## LiYS2 [R-3m]
r2SCAN with independent particles and HSE06's gap results
ε$_{∞}$ (IPA): 5.28
Abbe number V$_{d}$: 15.9
spread in the absorption edge across light polarizations: 0.00 eV
photovoltaic efficiency limit for an absorber thickness of 500 nm: 0.0 %
linear absorption coefficient at a wavelength of 589 nm: 0.00 per μm

## trigonal YInP$_{2}$ [P3m1], gap: HSE06, wavelength: 589, thickness: 500
r2SCAN+rVV10 with independent particles and HSE06's gap results
ε$_{∞}$ (IPA): 11.35

## tetragonal potassium thiogallate [I$\bar{4}$2d], gap: HSE06, wavelength: 1064, thickness: 500
PBE with independent particles and HSE06's gap results
ε$_{∞}$ (IPA): 4.50

## Cu2MoSe4 [I-42m]
r2SCAN+rVV10 with independent particles and HSE06's gap results
ε$_{∞}$ (IPA): 9.15
spread in the absorption edge across light polarizations: 0.28 eV
linear absorption coefficient at a wavelength of 589 nm: 4.64 per μm

## orthorhombic Na$_{2}$NiSe$_{2}$ [Cmc2$_{1}$], gap: own, wavelength: 589, thickness: 500
r2SCAN with independent particles and r2SCAN's gap results
ε$_{∞}$ (IPA): 7.96

## BSeBr [Pnma], gap: HSE06, wavelength: 589, thickness: 500
r2SCAN with independent particles and HSE06's gap results
ε$_{∞}$ (IPA): 4.17

## monoclinic Sb$_{2}$SiS$_{2}$F$_{6}$ [C2]
r2SCAN+rVV10 with independent particles and HSE06's gap results
ε$_{∞}$ (IPA): 3.90
Abbe number V$_{d}$: 17.0
spread in the absorption edge across light polarizations: 0.61 eV
photovoltaic efficiency limit for an absorber thickness of 500 nm: 1.9 %
linear absorption coefficient at a wavelength of 589 nm: 0.00 per μm

## LiAlC [P63mc]
an independent-particle absorption spectrum (r2SCAN, shifted to HSE06's gap) results
ε$_{∞}$ (IPA): 7.24
long-wavelength birefringence in the independent-particle approximation: 0.144
independent-particle refractive index in the long-wavelength limit: 2.69
spread in the absorption edge across light polarizations: 0.11 eV
calculated absorption onset offset E$_{onset}$ − E$_{g}$: 1.46 eV

## orthorhombic cesium germanium iodide [Pmn2$_{1}$]
r2SCAN+rVV10 with independent particles and r2SCAN+rVV10's gap results
ε$_{∞}$ (IPA): 7.34
spread in the absorption edge across light polarizations: 0.22 eV

## vacancy-ordered double perovskite Cs2SnBr6 [Fm-3m]
r2SCAN+rVV10 with independent particles and r2SCAN+rVV10's gap results
ε$_{∞}$ (IPA): 3.82
spread in the absorption edge across light polarizations: 0.00 eV

## cubic NaSrHfSbO$_{6}$ [F$\bar{4}$3m]
r2SCAN with independent particles and HSE06's gap results
ε$_{∞}$ (IPA): 3.49
Abbe number V$_{d}$: 46.6
spread in the absorption edge across light polarizations: 0.00 eV
linear absorption coefficient at a wavelength of 589 nm: 0.00 per μm

## trigonal BaGaSnH [P3m1]
r2SCAN with independent particles and G0W0's gap results
ε$_{∞}$ (IPA): 14.34